{"formula": "Zn6Se5S", "sg": "P31m", "xc": "r2SCAN", "hole eff. mass (directional harmonic avg.) [m_0]": 0.361, "energy of mixing ΔE_mix (reference states: ZnS and ZnSe, both in space group P63mc) [meV/atom]": 3.382}
{"formula": "VGaO3", "sg": "R-3", "xc": "PBEsol+DMFT", "largest long-lived d-shell local moment in the paramagnetic state [μB]": 1.933, "largest instantaneous d-shell magnetic moment [μB]": 2.142}
{"formula": "Hf3MoZr2C2N4", "sg": "Amm2", "xc": "r2SCAN", "ΔE_f [eV per atom]": -1.4}
{"formula": "B1 Ca1 Ir1", "sg": "P-6m2", "xc": "PBEsol", "electron-phonon resistivity at 300 K [μΩ cm]": 13}
{"formula": "I6 In1 Na2 Y1", "sg": "R3", "xc": "HSE06", "computed E_gap [eV]": 3.4}
{"formula": "C1 N1 Zr2", "sg": "Pmmn", "xc": "PBEsol", "electron-phonon resistivity at 300 K [μΩ cm]": 12}
{"formula": "ordered Ga0.4Al0.6Sb", "sg": "C2", "xc": "HSE06", "computed minimum direct band gap [eV]": 1.589}
{"formula": "ordered In0.5Al0.5Se", "sg": "C2/m", "case": "on the lattice of InAlS2", "xc": "HSE06", "average DOS within approximately ±0.2 eV of the Fermi level [states/eV per atom]": 0.024}
{"formula": "Cu2 S1 Sc2 Te3", "sg": "C2", "case": "+0.5% biaxial strain in the (100) plane", "xc": "HSE06", "computed minimum direct band gap [eV]": 1.112, "total energy per atom referenced to zero strain [meV/atom]": 0.337, "⟨σ_∥⟩ (tension positive) [GPa]": 0.447}
{"formula": "Lu2S2Se", "sg": "Immm", "xc": "PBEsol", "v_t (polycrystal) [km s⁻¹]": 2.195, "elastic Debye temperature θ_D [K]": 249.0}
{"formula": "Cu5 Ga1", "sg": "Cmmm", "case": "+2% biaxial strain in the (001) plane", "xc": "r2SCAN", "remark": "without LO-TO splitting", "ω_max(Γ) [cm-1]": 235}
{"formula": "SrScPd2Al", "sg": "I-4m2", "xc": "LDA", "atomic volume [A^3/atom]": 20}
{"formula": "Al1 Mo4", "sg": "I4/m", "xc": "EAM (force field)", "remark": "without LO-TO splitting", "ω_max(Γ) [cm-1]": 294}
{"formula": "Be3 Mg1 Se3 Te1", "sg": "Pmm2", "xc": "r2SCAN", "lowest zone-center optical phonon frequency (negative if imaginary) [cm-1]": 73.77}
{"formula": "In2 Pt1 Sc3", "sg": "P4/mmm", "xc": "HISS", "remark": "doubtful", "average DOS within approximately ±0.2 eV of the Fermi level [states/eV per atom]": 0.316}
{"formula": "La4 O4 Pb3 Si1", "sg": "I4mm", "xc": "MACE-MPA-0 (machine-learned potential)", "remark": "without LO-TO splitting", "ω_max(Γ) [cm-1]": 463}
{"formula": "1T-TiS2", "sg": "P-3m1", "case": "+1.2% shear strain between [1-100] and [11-20]", "xc": "rVV10", "remark": "without LO-TO splitting", "ω_max(Γ) [cm-1]": 349}
{"formula": "YLaPdCu", "sg": "F-43m", "xc": "r2SCAN+D3(BJ)-ATM", "ΔE_f [eV per atom]": -0.5}
{"formula": "Ti3Rh2Pt", "sg": "P4/mmm", "xc": "PET-MAD-S 1.6 (machine-learned potential)", "remark": "without LO-TO splitting", "ω_max(Γ) [cm-1]": 258}
{"formula": "In1 Zr3", "sg": "P6_3/mmc", "case": "on the lattice of Ti3In", "xc": "r2SCAN", "computed E_gap [eV]": 0.0}
{"formula": "Sr2SnI6", "sg": "C2/m", "xc": "r2SCAN+rVV10", "lowest zone-center optical phonon frequency (negative if imaginary) [cm-1]": 19.05}
{"formula": "VPdS2", "sg": "P-6m2", "xc": "PET-OMat-S (machine-learned potential)", "ΔE_f [eV per atom]": -0.7}
{"formula": "HfS3", "sg": "P21/m", "case": "+3% uniaxial strain along [100]", "xc": "LDA", "atomic volume [A^3/atom]": 19}
{"formula": "I2 K1 Tl1", "sg": "R3m", "case": "+4.5% uniaxial strain along [11-20]", "xc": "SG4", "computed minimum direct band gap [eV]": 2.726}
{"formula": "Ge1 Si1 Sn1", "sg": "C2/m", "xc": "GFN1-xTB (tight binding)", "remark": "without LO-TO splitting", "ω_max(Γ) [cm-1]": 443}
{"formula": "F1 In1 O1", "sg": "P2_1/c", "xc": "PBEsol", "remark": "doubtful", "static dielectric constant ε_0": 13}
{"formula": "Mg2GeO4", "sg": "Fd-3m", "case": "-1.5% uniaxial strain along [001]", "xc": "PBEsol", "total energy per atom referenced to zero strain [meV/atom]": 1.476, "uniaxial tensile stress (negative in compression) [GPa]": -3.185}
{"formula": "Cd4SbAsBr2", "sg": "I-4", "case": "on the lattice of Cd4SbAsI2", "xc": "PET-OMat-S (machine-learned potential)", "lowest zone-center optical phonon frequency (negative if imaginary) [cm-1]": -28.82}
{"formula": "Cd1 Mg1 S4 Zn2", "sg": "P-42m", "case": "-1% biaxial strain in the (001) plane", "xc": "HSE06+BSE", "refractive index at 589 nm including excitonic effects": 2.567}
{"formula": "Au3 Mo1", "sg": "P6_3/mmc", "xc": "PBEsol", "lowest zone-center optical phonon frequency (negative if imaginary) [cm-1]": -25.54}
{"formula": "Ba2 S3 Sr1", "sg": "Immm", "xc": "HSE06", "computed minimum direct band gap [eV]": 3.358}
{"formula": "Mg4 S1 Se1 Te2", "sg": "Cm", "xc": "PBEsol", "lowest zone-center optical phonon frequency (negative if imaginary) [cm-1]": 44.05, "orientationally averaged electronic relative permittivity ε_r,∞": 5.181, "isotropically averaged refractive index n(λ → ∞)": 2.276}